DFT results

Compound & Case & Method & Remark & Electronic energy of the quartet relative to the sextet [eV] \\
\hline
gaseous Cr(PF3)2⁻ & sextet, anion of: bis(trifluorophosphine)chromium & PBE0-D3(BJ)//ωB97X-D3(BJ) & the quartet is spin-contaminated, so the true gap may differ much & 0.60 \\
gaseous Mo(NMe2) & name: (dimethylamido)molybdenum & B2GP-PLYP-D3(BJ)//ωB97X-D3(BJ) & - & 0.50 \\
gaseous MoHCl⁺ & sextet, rearranged, cation of: chlorohydridomolybdenum & ωB97M-V//ωB97X-D3(BJ) & - & 0.52 \\
gaseous FeS⁻ & sextet, anion of: iron monosulfide & ωB97M-V//ωB97X-D3(BJ) & the quartet is spin-contaminated, so the true gap may differ much; a ground state's spin is unsure & -0.07 \\
gaseous FeO(OH) & name: hydroxooxoiron & r2SCAN-D4//ωB97X-D3(BJ) & the quartet is spin-contaminated, so the true gap may differ much; a ground state's spin is unsure & 0.34 \\
gaseous MoCl(OEt)⁻ & sextet, anion of: chloro(ethoxo)molybdenum & r2SCAN-D4//ωB97X-D3(BJ) & - & 0.69 \\
gaseous NbBr⁻ & sextet, anion of: niobium monobromide & ωB97M-V//ωB97X-D3(BJ) & a ground state's spin is unsure & 0.08 \\